Calculated properties

Ta2Ru5As in Pbam, Ti substituting for Ta, 1 in 8 by r²SCAN+SOC → density of states N(E) averaged over approximately EF ± 0.4 eV 0.451 states/eV per atom
MgPt₆Al in P4/mmm, no. 123, neutral Pt on the Al site (PtAl), 32-atom host supercell by rev-vdW-DF2 → density of states N(E) averaged over approximately EF ± 0.4 eV 0.807 states/eV per atom
Zr₆FeGa₂ in P6̄2m, no. 189, Pb-on-Ga substitution (PbGa), 1 out of 6 by GGA-PBEsol → density of states N(E) averaged over approximately EF ± 0.4 eV 1.030 states/eV per atom
ZrPd₂Si₂ in Cmc2₁, no. 36 by r²SCAN → density of states N(E) averaged over approximately EF ± 0.4 eV 0.381 states/eV per atom
Ta4CrMo5C4N6 in P3m1, close pair by OFR2 → density of states N(E) averaged over approximately EF ± 0.4 eV 0.207 states/eV per atom, spin polarization P close to the Fermi level 17.58 %, net magnetic moment of the simulation cell (spin only) 2.15 μ_B, largest local magnetic moment (spin contribution) 2.016 μ_B
A15 V3Pd in Pm-3n, Ag substituting for Pd, 1 in 8 by HSE → density of states N(E) averaged over approximately EF ± 0.4 eV 0.900 states/eV per atom
CrMoFe in Cmmm by SCAN+rVV10 (remark: doubtful) → density of states N(E) averaged over approximately EF ± 0.4 eV 0.622 states/eV per atom, spin polarization P close to the Fermi level 11.63 %, largest local magnetic moment (spin contribution) 2.758 μ_B
Ir₂RhGa₆ in P3̄m1, no. 164, neutral Ga on the Rh site (GaRh), 36-atom host supercell by OFR2 → density of states N(E) averaged over approximately EF ± 0.4 eV 0.428 states/eV per atom
AuAg₂GeSe₄ in I4̄, no. 82 by HSE → density of states N(E) averaged over approximately EF ± 0.4 eV 0.477 states/eV per atom
Ag₁₂In₆Sn in R3̄, no. 148, neutral Sn on the Ag site (SnAg) (10-fold site), 38-atom host supercell by r²SCAN+D3(BJ) → density of states N(E) averaged over approximately EF ± 0.4 eV 0.279 states/eV per atom
CaIrGaSn in Cmc2₁, no. 36 by r²SCAN → density of states N(E) averaged over approximately EF ± 0.4 eV 0.423 states/eV per atom
GeSi₈C₃ in Pmm2, no. 25 by GFN1-xTB (tight binding) → density of states N(E) averaged over approximately EF ± 0.4 eV 0.182 states/eV per atom
Ba2S in P4/nmm, neutral Ba vacancy (5-fold site), 24-atom cell by HISS → density of states N(E) averaged over approximately EF ± 0.4 eV 0.498 states/eV per atom
MnCo₂Si in P4/mmm, no. 123, Sb-on-Si substitution (SbSi), 1 out of 8 by GGA-PBEsol → density of states N(E) averaged over approximately EF ± 0.4 eV 0.449 states/eV per atom, spin polarization P close to the Fermi level 36.28 %, net magnetic moment of the simulation cell (spin only) 40.92 μ_B, largest local magnetic moment (spin contribution) 3.001 μ_B
MgHf₄S₈ in C2/m, no. 12 by HSEsol → density of states N(E) averaged over approximately EF ± 0.4 eV 0.292 states/eV per atom
ScAlGe in P4/nmm, no. 129 by TM → density of states N(E) averaged over approximately EF ± 0.4 eV 0.498 states/eV per atom
pentaniobium trisilicide in Fmmm, no. 69, As-on-Si substitution (AsSi) (9-fold site), 1 out of 12 by r²SCAN+SOC → density of states N(E) averaged over approximately EF ± 0.4 eV 0.425 states/eV per atom
Hf2Ge in P-62m by r²SCAN+SOC → density of states N(E) averaged over approximately EF ± 0.4 eV 0.468 states/eV per atom
Pt₇Ag₅ in Cm, no. 8, Ga-on-Pt substitution (GaPt) (site 5 of 7), 1 out of 21 by r²SCAN → density of states N(E) averaged over approximately EF ± 0.4 eV 0.726 states/eV per atom
Sr2MgRhO6 in I4/m, neutral Sr vacancy, 30-atom cell by r²SCAN (remark: not the ground state) → density of states N(E) averaged over approximately EF ± 0.4 eV 0.363 states/eV per atom, spin polarization P close to the Fermi level -45.59 %, net magnetic moment of the simulation cell (spin only) 11 μ_B, largest local magnetic moment (spin contribution) 1.333 μ_B
L12 TiPt₃ in Pm3̄m, no. 221, Mo-on-Ti substitution (MoTi), 1 out of 8 by r²SCAN → density of states N(E) averaged over approximately EF ± 0.4 eV 0.625 states/eV per atom, spin polarization P close to the Fermi level 25.81 %, net magnetic moment of the simulation cell (spin only) 2.88 μ_B, largest local magnetic moment (spin contribution) 1.733 μ_B
NiAu₄Cu₃Sn₄ in Pmmm, no. 47 by HSE → density of states N(E) averaged over approximately EF ± 0.4 eV 0.285 states/eV per atom
CoAuIn₃ in P3m1, no. 156 by r²SCAN+SOC → density of states N(E) averaged over approximately EF ± 0.4 eV 0.380 states/eV per atom
Ba₄In₂O in P2₁/m, no. 11, neutral N in an interstitial position (Nᵢ), 28-atom host supercell by r²SCAN → density of states N(E) averaged over approximately EF ± 0.4 eV 0.642 states/eV per atom